DFT results

| Formula | System | Theory | Remark | Result |
|---|---|---|---|---|
| C₃≡Si• centre near the nitrided SiO2/4H-SiC interfaces on the polar faces | 0.7 Å into the 4H-SiC from interface 1, the Si face, (0001), of 4H-SiC against nitrided SiO2, total charge 0, reaction: Si-H + H2O → Si-OH + H2 | HSE06 hybrid DFT | one path at one site in one model; not checked against measurements | initial-state energy relative to the isolated neutral passivated site and gas-phase H2O 0.52 eV; saddle-point energy measured from the neutral passivated site and a gas-phase H2O molecule at infinite separation 1.81 eV; EFS relative to isolated neutral passivated site + H2O(g) -0.71 eV |
| silicon dangling bond back-bonded to three oxygen atoms near the interface of SiO2 with Si0.75Ge0.25(001) coherently strained to Si | 3.6 Å into the amorphous SiO2 from interface 2, total charge 0, reaction: Si-Cl + H2O → Si-OH + HCl | r2SCAN meta-GGA | one path at one site in one model; the reactants have a lower arrangement; not checked against measurements | initial-state energy relative to the isolated neutral passivated site and gas-phase H2O -0.14 eV |
| near-interface Si dangling-bond defect (two Ge neighbors, one O neighbor) in HfO2/SiO2/strained Si0.75Ge0.25(001) (lattice-matched in plane to Si) | 0.4 Å into the Si0.75Ge0.25 from interface 4, the lower (001) face of Si0.75Ge0.25 against SiO2, total charge 0, reaction: Si-F + H2O → Si-OH + HF | RPBE | one path at one site in one model; not checked against measurements | initial-state energy relative to the isolated neutral passivated site and gas-phase H2O -0.77 eV; saddle-point energy measured from the neutral passivated site and a gas-phase H2O molecule at infinite separation 1.63 eV; EFS relative to isolated neutral passivated site + H2O(g) 1.20 eV |